Simulation summary

With rVV10, we obtain for PtIn₂ (space group Fm3̄m) (+2.25% strain applied along the [110] axis) a minimum optical phonon frequency ω_min at the Γ point (imaginary modes negative) of 115.9 cm^-1.
With r2SCAN+D3(BJ), we obtain for Mg₂H₂O₃ (space group P3̄m1) (-2% strain applied along the [112̄0] axis) a minimum optical phonon frequency ω_min at the Γ point (imaginary modes negative) of 151.8 cm^-1.
Calculations on TaAu₂ (space group I4/mmm) with PET-OMAD-S (machine-learned potential) yield a minimum optical phonon frequency ω_min at the Γ point (imaginary modes negative) of 120.7 cm^-1.
With PBEsol, we obtain for BaPt₄Cd (space group F4̄3m) ((001) biaxial strain, ε = -2%) a minimum optical phonon frequency ω_min at the Γ point (imaginary modes negative) of 60.26 cm^-1.
With r²SCAN, we obtain for Rb₂H₂Te (space group C2/c) a minimum optical phonon frequency ω_min at the Γ point (imaginary modes negative) of -68.71 cm^-1, a direction-averaged optical dielectric constant of 3.271 and a directionally averaged long-wavelength refractive index of 1.808.
Calculations on ordered AlP₀.₂₅As₀.₂₅Sb₀.₅ (space group Amm2) with r²SCAN yield a minimum optical phonon frequency ω_min at the Γ point (imaginary modes negative) of 57.94 cm^-1, a lattice thermal conductivity at room temperature, averaged over x, y and z of 38.87 W/m-K and a mean phonon thermal conductivity κph at room temperature, excluding phonon-isotope scattering of 39.87 W/m-K.
With rVV10, we obtain for C4O6 (space group P21/c) a minimum optical phonon frequency ω_min at the Γ point (imaginary modes negative) of -166.3 cm^-1.
With HSE06, we obtain for Ba2AgSi (space group R3m) a minimum optical phonon frequency ω_min at the Γ point (imaginary modes negative) of 60.15 cm^-1.
With BLYP, we obtain for copper monoxide (space group P4₂/mmc) a minimum optical phonon frequency ω_min at the Γ point (imaginary modes negative) of 175.7 cm^-1.
Calculations on ordered AlP₀.₅Sb₀.₅ (space group R3m) with PBEsol yield a minimum optical phonon frequency ω_min at the Γ point (imaginary modes negative) of 69.46 cm^-1, a lattice thermal conductivity at room temperature, averaged over x, y and z of 29.82 W/m-K, a lattice thermal conductivity perpendicular to the c axis at room temperature of 32.77 W/m-K, a lattice thermal conductivity κL along c at room temperature of 23.92 W/m-K and a mean phonon thermal conductivity κph at room temperature, excluding phonon-isotope scattering of 30.38 W/m-K.
With LDA, we obtain for YSc₂InN (space group P4/mmm) (+1.5% strain applied along the [110] axis) a minimum optical phonon frequency ω_min at the Γ point (imaginary modes negative) of 112.2 cm^-1.
With HISS, we obtain for Au₃Cu (space group Pm3̄m) (+3.6% [110]/[001] shear strain) a minimum optical phonon frequency ω_min at the Γ point (imaginary modes negative) of 83.64 cm^-1.